formula & case & theory & remark & result \\
\hline
bare W(110) & reaction SiH3(NiPr2) → SiH2(NiPr2)* + H* (SiH3(NiPr2) = (diisopropylamino)silane) at a full inhibitor layer of butanethiol (bound by BuSH → C4H9* + S* + ½ H2; 2.7 per nm²), 1.48 nm² cell & r²SCAN+rVV10 & not checked against measurements; a higher saddle may lie on the way; the inhibitors move aside, over an unknown barrier & apparent activation energy relative to the separated reactants -1.40 eV; activation barrier relative to the adsorbed state 0.01 eV \\
methylated amorphous SiO$_2$ with 2.8 Si-CH$_3$/nm² and 1.4 OH/nm² (model of SiOCH) & reaction O-H* + TiBr4 → O-TiBr3* + HBr at a full inhibitor layer of (dimethylamino)trimethylsilane (bound by SiMe3(NMe2) + H* → SiC3H9* + C2H7N; 0.7 per nm²), 1.45 nm² cell & rev-vdW-DF2//r²SCAN+rVV10 & not checked against measurements; one patch of a glass that a learned potential made; the slab may have a lower form & apparent activation energy relative to the separated reactants 0.59 eV; activation barrier relative to the adsorbed state 1.05 eV; TS energy on the inhibited surface relative to that on the uninhibited surface, each at its best site 0.56 eV; reaction energy with the products still adsorbed, referenced to the separated reactants 0.11 eV; reaction energy from the separated reactants to the separated products 0.47 eV \\
bare (100) face of TiN & reaction Ru(EtCp)(dmpd) → Ru(dmpd)* + EtCp* (Ru(EtCp)(dmpd) = (2,4-dimethylpentadienyl)(ethylcyclopentadienyl)ruthenium), 1.16 nm² cell & RPBE//r²SCAN+rVV10 & r2SCAN+rVV10 missed its lab check on barriers; a higher saddle may lie on the way; a lower path may exist; crowded by its periodic images & apparent activation energy relative to the separated reactants 2.96 eV \\
amorphous Al$_2$O$_3$ with 7.2 OH/nm² & reaction O-[C3H9Si]* + MoO2Cl2 → O-MoO2Cl* + [C3H9Si]Cl at a full inhibitor layer of chlorotrimethylsilane (bound by SiMe3Cl + H* → SiC3H9* + HCl; 2.7 per nm²), less one molecule per cell,, 1.11 nm² cell & optB88-vdW//r²SCAN+rVV10 & not checked against measurements; one patch of a glass that a learned potential made; the slab has a lower form & apparent activation energy relative to the separated reactants 0.11 eV; activation barrier relative to the adsorbed state 1.28 eV; reaction energy with the products still adsorbed, referenced to the separated reactants -0.73 eV; reaction energy from the separated reactants to the separated products -0.06 eV \\
amorphous Si$_3$N$_4$, surface groups: 4.3 NH$_2$/nm² + 4.3 NH/nm² & reaction [C4H10O3Si]H* + Hf(NMe2)4 → [C4H10O3Si]Hf(NMe2)3* + HNMe2 (Hf(NMe2)4 = tetrakis(dimethylamido)hafnium) at a full inhibitor layer of butyltrihydroxysilane (bound by Si(nBu)(OH)3 + NH2* → SiC4H11O3* + NH3; 3.4 per nm²), 1.16 nm² cell & ωB97M-V//r²SCAN+rVV10 & not checked against measurements; its edge-sharing tetrahedra may be unusually reactive; one patch of a glass that a learned potential made; the slab has a lower form & apparent activation energy relative to the separated reactants -0.40 eV; activation barrier relative to the adsorbed state 0.53 eV; reaction energy with the products still adsorbed, referenced to the separated reactants -1.62 eV; reaction energy from the separated reactants to the separated products -1.24 eV \\
Ru (0001), bare & reaction MoCl5 → MoCl4* + Cl* at a full inhibitor layer of butanal (bound by butanal → C4H7O* + ½ H2; 3.8 per nm²), less one molecule per cell,, 1.57 nm² cell & r²SCAN+rVV10 & not checked against measurements; from a constrained structure, not a true saddle; the inhibitors move aside, over an unknown barrier & apparent activation energy relative to the separated reactants -4.19 eV; activation barrier relative to the adsorbed state 0.13 eV; TS energy on the inhibited surface relative to that on the uninhibited surface, each at its best site 1.63 eV \\
amorphous HfO$_2$ with 6.7 OH/nm² & reaction O-[C6H11]* + Hf(NMe2)4 → O-Hf(NMe2)3* + [C6H11]NMe2 (Hf(NMe2)4 = tetrakis(dimethylamido)hafnium) at a full inhibitor layer of 3-hexyne (bound by hexyne + H* → C6H11*; 2.5 per nm²), 1.19 nm² cell & optB88-vdW//r²SCAN+rVV10 & not checked against measurements; an unconfirmed saddle; one patch of a glass that a learned potential made & apparent activation energy relative to the separated reactants 0.42 eV; activation barrier relative to the adsorbed state 1.44 eV \\
Cu (111), bare & reaction [C6H6N]* + HfCp2Cl2 → Cl* + [C6H6N]Hf(C5H5)2Cl (HfCp2Cl2 = dichlorobis(cyclopentadienyl)hafnium) at a full inhibitor layer of aniline (bound by aniline → C6H6N* + ½ H2; 5.4 per nm²), 1.48 nm² cell & r²SCAN+rVV10 & not checked against measurements; a higher saddle may lie on the way; a surface atom is drawn up, over an unknown barrier; an inhibitor lifts off the surface, over an unknown barrier; an unconfirmed saddle & apparent activation energy relative to the separated reactants 1.86 eV; activation barrier relative to the adsorbed state 2.33 eV \\